Computed values

formula & symmetry & case & functional & remark & result & experiment \\
\hline
tetragonal ordered Mg0.5Zn0.5Se & P-4m2 & Ag at the Mg position, alloy with an ordered atomic arrangement & r²SCAN+rVV10 with HSE06 band edges + a polaron self-interaction correction & less sure for a partly filled d or f shell; may be too deep; the host's gap may be too narrow; this method missed its lab check & transition level above valence band (0/-1) 1.14 eV; transition level below conduction band (0/-1) 1.81 eV & - \\
CaF2 & Fm-3m & La on Ca's site, net spin 0 μB at charge -1 and 1 μB at charge -2 & HISS & this method missed its lab check & transition level above valence band (-1/-2) 10.34 eV; transition level below conduction band (-1/-2) 0.25 eV & - \\
wurtzite GaN & P63mc & Li on Ga's site next to Zn on Ga's site, net spin 1 μB at charge 0 and 2 μB at charge -1, in a metastable form at charge 0 & HSE06 & may be a broken-symmetry spin state & transition level above valence band (0/-1) 0.39 eV; transition level below conduction band (0/-1) 2.82 eV & - \\
oxygen interstitial defect in amorphous In-Ga-Zn oxide of metal composition In:Ga:Zn = 2:1:3 & - & at a site where it rests at charge 0 as a peroxide ion, with O bonded to Zn at 2.01 Å, Ga at 2.13 Å, Zn at 2.39 Å, and O bonded to Zn at 1.98 Å, Zn at 2.09 Å, In at 2.50 Å & HSE06 & a learned potential made the glass; not checked against measurements, and a related check on crystals missed; one site in one model; includes a lasting rearrangement of the glass & transition level above valence band (0/-2) 1.71 eV & - \\
extra Y atom in PSG with P:Si = 1:8 & - & energetically preferred site of each cell, arithmetic mean over cells & PBEsol on r²SCAN geometries & not checked against measurements; the glass is a bond-switching model & transition level above valence band (+3/+1) 1.24 eV; transition level above valence band (+1/0) 4.16 eV & - \\
ferroelectric LiNbO3 & R3c & Pt at the Li position & G0W0 from r²SCAN + r²SCAN relaxation energies & spin-orbit coupling matters here, and is left out; less sure for a partly filled d or f shell; the host's gap is unsure; not converged with the cell's size; not checked against measurements & transition level above valence band (+3/+1) 3.42 eV; transition level above valence band (+1/-1) 3.50 eV & - \\
monoclinic ZrO2 & P21/c & Pb on Zr's site, net spin 1 μB at charge +1 and 0 μB at charge 0 & DD-r²SCAN & the host itself traps this carrier about as well & transition level above valence band (+1/0) 0.68 eV; transition level below conduction band (+1/0) 5.33 eV & - \\
zinc-blende GaAs & F-43m & Sn at the As position, overall spin moment 1 μB when the defect charge is 0, 0 μB when it is -1 & HSE06 & - & transition level above valence band (0/-1) 0.23 eV; transition level below conduction band (0/-1) 1.12 eV & GaAs (F-43m): defect level above the valence band 0.17 eV (for Sn, acceptor, on As site); GaAs (zincblende, F-43m): defect level above the valence band 167 meV, or 0.167 eV (for Sn, deep acceptor) \\
o-HfO2 & Pca2_1 & Li at the Hf position & DD-RSH-CAM & the carriers may be the host's own; a charge may not be stable & transition level above valence band (+3/+1) 1.41 eV; transition level below conduction band (+3/+1) 5.71 eV & - \\
rhombohedral LaAlO3 & - & Re at the Al position & HSE06 & spin-orbit coupling matters here, and is left out; less sure for a partly filled d or f shell; r2SCAN misplaces the host's 4f levels; the host's gap may be too narrow & transition level above valence band (+1/0) 4.27 eV; transition level below conduction band (+1/0) 1.21 eV; transition level above valence band (0/-1) 4.73 eV; transition level below conduction band (0/-1) 0.75 eV; transition level above valence band (-1/-2) 5.02 eV; transition level below conduction band (-1/-2) 0.46 eV & - \\
argutite (GeO2) & - & Cd at the Ge position, overall spin moment 2 μB when the defect charge is 0, 1 μB when it is -1 & r²SCAN & this method missed its lab check & transition level above valence band (0/-1) 0.18 eV; transition level below conduction band (0/-1) 2.32 eV & - \\
zinc-blende GaP & - & Re at the Ga position, ground-state configuration in each charge state & DD-r²SCAN & not checked against measurements & transition level above valence band (+1/0) 0.41 eV; pressure coefficient of the transition level's height above the valence band (+1/0) -15 meV/GPa; pressure coefficient of the transition level's depth below the conduction band (+1/0) -3 meV/GPa & - \\
beta-Si3N4 & P63/m & Si on N's site next to Ti on Si's site, in its lowest form at each charge & DD-r²SCAN & not checked against measurements & transition level above valence band (+1/0) 2.99 eV; pressure coefficient of the transition level's height above the valence band (+1/0) -78 meV/GPa; pressure coefficient of the transition level's depth below the conduction band (+1/0) 92 meV/GPa & - \\
zinc-blende AlAs & F-43m & vanadium at the Al position, overall spin moment 2 μB when the defect charge is 0, 3 μB when it is -1 & DD-r²SCAN & - & transition level above valence band (0/-1) 1.76 eV; transition level below conduction band (0/-1) 0.58 eV & - \\
tetragonal ordered AlSb0.5As0.5 & P-4m2 & P interstitial, alloy with an ordered atomic arrangement & r²SCAN+rVV10 with HSE06 band edges & a lower state may be missing; spin-orbit coupling matters here, and is left out & transition level above valence band (+1/0) 0.40 eV; transition level below conduction band (+1/0) 0.93 eV; transition level above valence band (0/-1) 0.78 eV; transition level below conduction band (0/-1) 0.55 eV & - \\
alpha-Al2O3 & R-3c & Cl on O's site next to Zr on Al's site, in its lowest form at each charge & r²SCAN & the pair may not be bound; not checked against measurements & transition level above valence band (+2/+1) 4.74 eV; pressure coefficient of the transition level's height above the valence band (+2/+1) 7 meV/GPa; pressure coefficient of the transition level's depth below the conduction band (+2/+1) 43 meV/GPa & - \\